First-principles data

When a Ti atom (in C9H21O3Ti; bonded to 3 O, and to 3 O of the surface) of the adsorbed product of the step O-H* + Ti(OiPr)4 → O-Ti(OiPr)3* + iPrOH on hydroxylated α-Al2O3(0001), with 15.3 bridging OH per nm² (coverage 0.73 per nm²) is calculated with PBEsol ΔSCF on r2SCAN+rVV10 geometries (remark: its lab check passed, but had no case like this; its calibration, in a metal, may not carry over; the product may have lower forms; less sure for a transition metal in a compound), the BE(Ti 2p3/2) relative to E_vac of the surface prior to adsorption (single-line experimental calibration) is 460.94 eV. When EtI adsorbed on TiN(111), with a full layer of NH in the places of the next N (coverage 1.08 × 10¹⁴ cm⁻², molecular state) is calculated with r2SCAN+rVV10 (remark: an idealized termination), the substrate deformation energy E_def,sub is 0.03 eV, the molecular deformation energy on adsorption is 0.00 eV, the interaction energy of adsorbate and substrate frozen in their adsorbed geometries is -0.47 eV and the dispersion component of the adsorption energy from the nonlocal correlation functional is -0.29 eV. We ran harmonic transition-state theory on optB88-vdW//rev-vdW-DF2 on C2H5* → CH3* + CH2* on the Sc/Si-terminated ScSi(010) surface (lattice parameters c < a < b) (remark: the same calculation in rev-vdW-DF2 missed its lab check on barriers; the program warned about an electronic state) and found that its log10 of the backward rate constant in site⁻¹ s⁻¹ at 300 °C and unit coverages is -0.3. When the reaction Mo((CH3)3CNH)(NH)* → Mo((CH3)3CN)(NH)* + H* on Mo/N-terminated β-Mo2N(001) is calculated with harmonic transition-state theory on rev-vdW-DF2 (remark: this method missed its lab check on barriers; the program warned about an electronic state; the barrier may be too low, as DFT didn't follow the whole path), the log10 of the backward rate constant in site⁻¹ s⁻¹ at 300 °C and unit coverages is 2.0. We ran HSE06 hybrid DFT on Pca2_1 HfO2:(La,Y) with 6.25% La and 6.25% Y on the cation sublattice and 3.12% charge-compensating V_O on the O sublattice (0 GPa, Hf28La2Y2O62 quasirandom supercell, single configuration) and found that its mean static dielectric constant at fixed strain is 23.1, its static dielectric constant for E ∥ a (long axis), clamped cell is 19.6, its constant-strain static dielectric constant, b-axis component is 23.2 and its low-frequency dielectric constant along [001], the polar axis, at constant strain is 26.6. We ran PBE0-D3(BJ)//ωB97X-D3(BJ) on the reactant complex of the gas-phase ligand exchange Nb(N(CH3)2)5 + AlH3 → NbH(N(CH3)2)4 + AlH2(N(CH3)2) (singlet) (remark: not checked against measurements) and found that its ΔH(298 K) relative to separated reactants is -120.5 kJ mol⁻¹. We ran r2SCAN + spin-orbit coupling on Li2AgPb in F-43m (r2SCAN structure) and found that its ballistic conductance per unit area across the (001) plane is 0.505 ×10¹⁵ S/m², its ballistic conductance per unit area across the (110) plane is 0.520 ×10¹⁵ S/m² and its ballistic conductance per unit area across the (111) plane is 0.538 ×10¹⁵ S/m². We ran DFT (PBEsol) on O_i in an a-HfO2 stack with TiN(001) electrodes on both sides (1.7 Å from the outermost atomic plane of the electrode at interface 1, 8.6×10¹³ cm⁻²) (remark: one site in one model; the defect moves or rebonds away from this site; includes a wider rearrangement of the stack; only its sign was checked against measurements) and found that its change in n-type Schottky barrier height, ΔSBH_n (positive with rising EWF) is 0.23 eV. We ran r2SCAN+rVV10 on the etch step *PtCl + *Cl → PtCl2(g) (the Pt is an adatom, and takes Cl from the terrace) on Pt(111) with a terrace Cl coverage of 0.9 nm⁻² (simulation cell with a 1.07 nm² cross-section parallel to the surface) (remark: not checked against measurements; its electronic state is in doubt; the open-shell product is less sure) and found that its reaction energy with the separated products as the final state is 3.54 eV, its ΔE_des of the gaseous product is 3.36 eV and its product desorption energy from the most stable adsorption geometry found is 3.72 eV. We ran r2SCAN meta-GGA on a Zn atom (neighbours O at 1.93, 1.97, 2.07 and 2.13 Å; nearest metal Ga at 2.91 Å) in amorphous InGaZnO4 (cooled at 3 K/ps) (defect-free, quenched sample 1) (remark: not checked against measurements; a learned potential made the glass) and found that its Zn 1s binding energy shift without final-state effects, relative to the Zn average in the defect-free film is 0.37 eV. We ran ωB97M-V//r2SCAN+rVV10 on C2H6 adsorbed on β-Si3N4(0001) with 6.0 F and 6.0 NH per nm² (coverage 0.67 per nm², intact) (remark: not checked against measurements) and found that its E_ads (negative for stable adsorption) is -0.30 eV. We ran r2SCAN+rVV10//rev-vdW-DF2 on SiH/NiSi2(111) adlayer system with Si termination (1.15 nm² of surface per periodic cell) (remark: not checked against measurements; the surface itself rearranges) and found that its ΔE_f per adsorbate at 7.8 nm^-2 vs. SiH4(g) and H2(g), mean is -0.40 eV. We ran r2SCAN meta-GGA on interstitial H in anatase TiO2 in I41/amd (in its lowest form at each charge) (remark: not checked against measurements) and found that its min eig(P_ij), elastic dipole tensor, q = +1, E_F − E_VBM = 0 (positive for expansion) is 2.2 eV, its P_2 (principal elastic dipole components ordered P_1 ≤ P_2 ≤ P_3, positive = expansive), q = +1, E_F = E_VBM is 3.5 eV and its largest principal elastic dipole component, q = +1, Fermi level referenced to and set at the VBM (positive sign for lattice dilation) is 4.7 eV. When the etch step (*Ge)2(*GeH)SiH + F2(g) → (*Ge)(*GeH)SiHF + *GeF (F2 breaking the Si-Ge back bond) on Si0.5Ge0.5(100)-(2×1):H (one H per dimer atom) (Si site with initial bond lengths Si-H 1.49 Å and Si-Ge 2.38, 2.39, 2.45 Å, breaking the 2.39 Å bond, 1.22 nm² cell) is calculated with RPBE//r2SCAN+rVV10 (remark: not checked against measurements; one random arrangement of the alloy), the reaction energy from separated reactants to product is -5.55 eV. When the aqueous [FeCl(OH)(H2O)4] complex (high-spin octahedral, S = 2) is calculated with ωB97M-V/SMD//B3LYP-D4 with no outer waters, the Wiberg bond order of the Fe–Cl bond is 0.26, the Fe-OH bond order (Wiberg) is 0.35, the minimum iron–water Wiberg bond index is 0.11 and the highest WBI among the Fe–H2O bonds is 0.12. We ran LAK on r2SCAN geometries on SiGe:C (F-43m, N_C = 2.2×10²⁰ cm⁻³, 0.926% of Ge sites) (ordered alloy, periodically repeated neutral dopants, lattice constants fixed at the undoped r2SCAN values, no SOC) (remark: not checked against measurements) and found that its host-band free-carrier count per dopant is 0.00. When an O atom (bonded to 2 In and 2 Zn; 2.91 Å from the defect) at an O vacancy holding two H (charge 0; as two H on metals; the missing O was bonded to 2 In and 2 Zn; nearest metals Zn at 1.9 Å, Zn at 2.3 Å, In at 2.4 Å, In at 2.6 Å and Zn at 2.7 Å) in amorphous oxide of In and Zn in the atomic ratio 1:3 is calculated with LAK on r2SCAN geometries (remark: such values missed their lab check; a learned potential made the glass; includes a lasting rearrangement of the glass), the ¹⁷O QCC (C_Q) is 1.45 MHz. When the reaction cyclo[CCHCHCHCHCH]* → CHCHCHCHCHC* on Si-terminated tetragonal MoSi2(112) is calculated with harmonic transition-state theory on RPBE//rev-vdW-DF2 (remark: the surface itself rearranges; a much lower path may exist), the log₁₀ of the forward rate constant k_f (s⁻¹) at 200 °C is -17.2, the log₁₀ of the forward rate constant k_f (s⁻¹) at 300 °C is -12.1, the log₁₀ of the forward rate constant k_f (s⁻¹) at 400 °C is -8.4 and the 300 °C reverse rate constant, log10(k/s⁻¹) is -0.8. We ran optB88-vdW//rev-vdW-DF2 on the reaction C2H2* → 2 CH* on Ir(111) precovered with 7.8 CH per nm² (1.03 nm² of surface per periodic cell) (remark: the same calculation in rev-vdW-DF2 missed its lab check on clean surfaces' barriers; the barrier may be too high, as the path starts above the reactants' lowest state; any barrier to entering the layer is left out) and found that its TS energy vs. gas-phase reactant is -0.82 eV. We ran TASK on nitrogen vacancy (V_N) in the vicinity of the Si4O5N2/Si(001) interface (layer: amorphous Si4O5N2, distance from interface 1: 0.4 Å, bonded atoms: 3 Si) (remark: one site in one model; shallow levels aren't counted; the defect moves or rebonds away from this site) and found that its stable defect charge at E_F − E_V = 0, with E_V that of Si is 1 e and its equilibrium defect charge for the Fermi level at E_C of Si is 0.00 e. We ran rev-vdW-DF2 on atomic Ru adsorbed on Ru(10-11) and found that its shortest adsorbate-surface Ru-Ru bond length is 2.46 Å. When a C atom (in C8H20MoN3; bonded to N and 3 C; one of 2 alike) of the adsorbed product of the step O-Mo(NtBu)2(NMe2)* + NH3 → O-Mo(NtBu)2(NH2)* + HNMe2 (earlier: Mo(NtBu)2(NMe2)2 binds at O-H and loses NMe2 as HNMe2) on α-cristobalite SiO2(101) surface with 4.9 single silanol groups per nm² (surface coverage 0.61 nm⁻²) is calculated with HSE06 ΔSCF on r2SCAN+rVV10 geometries (remark: its lab check passed, but had no case like this; the product may have lower forms), the BE(C 1s) relative to E_vac of the surface prior to adsorption (single-line experimental calibration) is 291.57 eV. We ran RPBE ΔSCF on r2SCAN+rVV10 geometries on an F atom (in CH2F; bonded to C) of reacted CH2F2 (split into CH2F (on Si) and F (on Si)) on bare NiSi(010), in the setting Pnma, whose b is the shortest axis (coverage 0.89 per nm²) (remark: its lab check passed, but had no case like this; the thin slab distorts; the surface is metastable, as it has a lower form; other products may be lower) and found that its F 1s binding energy (referenced to the Fermi level, calibrated to one measured line) is 685.44 eV. We ran optB88-vdW//rev-vdW-DF2 on the reaction cyclo[CCHCHCHCH]* → cyclo[CCCHCHCH]* + H* on Ni-terminated δ-Ni2Si(100) (axes b < a < c) (remark: not checked against measurements) and found that its surface reaction energy ΔE, each adsorbate in its own cell is 0.21 eV.